Formula  Space group  Theory  Result
C₃₀H₁₄F₁₀  P-1  r2SCAN+rVV10 shifted to the HSE06 gap  α at 589 nm (direct transitions only) 15 per μm
Na₂Ni₂NpS₄  C2/m  r2SCAN shifted to the HSE06 gap  α at 589 nm (direct transitions only) 13 per μm
CoKMnS₃  P2₁/m  r2SCAN shifted to the HSE06 gap  α at 589 nm (direct transitions only) 5.2 per μm
CaCr₂LaO₆  Pmn2₁  r2SCAN+U shifted to the HSE06 gap  α at 589 nm (direct transitions only) 31 per μm
Ag₅Ca₂F₁₂  P-1  r2SCAN shifted to the HSE06 gap  α at 589 nm (direct transitions only) 30 per μm
Se₅Th₂  Pbcn  r2SCAN shifted to the HSE06 gap  α at 589 nm (direct transitions only) 36 per μm
InNp₂Rb₃S₆  C2/m  r2SCAN+rVV10 shifted to the HSE06 gap  α at 589 nm (direct transitions only) 3.8 per μm
Ba₃PSb₂  P-62m  r2SCAN+rVV10 shifted to the HSE06 gap  α at 589 nm (direct transitions only) 12 per μm
K4As3  Cmcm  r2SCAN+rVV10 shifted to the HSE06 gap  α at 589 nm (direct transitions only) 6.3 per μm
B₂NaO₆Rb₃  P-3m1  r2SCAN shifted to the HSE06 gap  α at 589 nm (direct transitions only) 32 per μm
Fr2AmO4  I4/mmm  r2SCAN shifted to the HSE06 gap  α at 589 nm (direct transitions only) 3.1 per μm
KNaPt(CN)₄·3H₂O  Cc  r2SCAN+rVV10 shifted to the HSE06 gap  α at 589 nm (direct transitions only) 19 per μm
In₂IrNa₂O₆  C2/m  r2SCAN shifted to the HSE06 gap  α at 589 nm (direct transitions only) 38 per μm
AgO₄Te  Cccm  r2SCAN shifted to the HSE06 gap  α at 589 nm (direct transitions only) 70 per μm
C₄H₄N₂O₁₀V₄Zn  Cmcm  r2SCAN+rVV10 shifted to the HSE06 gap  α at 589 nm (direct transitions only) 19 per μm
chromium selenide bromide (CrSeBr)  Pmmn  r2SCAN+rVV10 shifted to the HSE06 gap  α at 589 nm (direct transitions only) 11 per μm
Fe5O7  Cm  r2SCAN+U shifted to the HSE06 gap  α at 589 nm (direct transitions only) 4.7 per μm
Cu₃O₁₄P₄  P-1  r2SCAN shifted to the HSE06 gap  α at 589 nm (direct transitions only) 37 per μm
F₂NaO₂Ru  P2₁/c  r2SCAN shifted to the HSE06 gap  α at 589 nm (direct transitions only) 18 per μm
AlFrH₂  Cmcm  r2SCAN shifted to the HSE06 gap  α at 589 nm (direct transitions only) 12 per μm
FrAuPo2  P4/mbm  r2SCAN+rVV10 shifted to the HSE06 gap  α at 589 nm (direct transitions only) 44 per μm; ideal solar cell efficiency η (thickness L = 0.5 μm, direct absorption) 19.8 %
FeO₉Rh₂Sr₄  P321  r2SCAN+U shifted to the HSE06 gap  α at 589 nm (direct transitions only) 19 per μm
Br₄I₂Zr₃  P3m1  r2SCAN+rVV10 shifted to the HSE06 gap  α at 589 nm (direct transitions only) 32 per μm
Br₈Fe₂Ru  C2/m  r2SCAN+U+rVV10 shifted to the HSE06 gap  α at 589 nm (direct transitions only) 3.1 per μm
hafnium dichloride (HfCl₂)  P2₁/m  r2SCAN+rVV10 shifted to the HSE06 gap  α at 589 nm (direct transitions only) 26 per μm
NO₃Sr₂Ta  Cmcm  r2SCAN shifted to the HSE06 gap  α at 589 nm (direct transitions only) 4.7 per μm
Sr2MnMoO6  I4/m  r2SCAN+U shifted to the HSE06 gap  α at 589 nm (direct transitions only) 7.7 per μm
KNiNpS₃  Cmcm  r2SCAN shifted to the HSE06 gap  α at 589 nm (direct transitions only) 18 per μm
Li2V3O6  P1  r2SCAN+U shifted to the HSE06 gap  α at 589 nm (direct transitions only) 6.5 per μm
CaF₆KZn  Imma  r2SCAN shifted to the HSE06 gap  α at 589 nm (direct transitions only) 8.7 per μm
Cs₂InSb  Amm2  r2SCAN+rVV10 shifted to the HSE06 gap  α at 589 nm (direct transitions only) 14 per μm
AuCs₃Si₄  Pmmn  r2SCAN shifted to the HSE06 gap  α at 589 nm (direct transitions only) 20 per μm